1. Li2Mg2BiAs (space group P-4m2): LDA formation energy per atom -0.60 eV atom⁻¹
2. Ni1 O8 Pt3 (space group R-3m): r2SCAN+rVV10 formation energy per atom -0.66 eV atom⁻¹
3. SnTiO3 (space group P21/m): HSE06 formation energy per atom -2.38 eV atom⁻¹
4. HgZn3S4 (space group Amm2): PBEsol formation energy per atom -0.63 eV atom⁻¹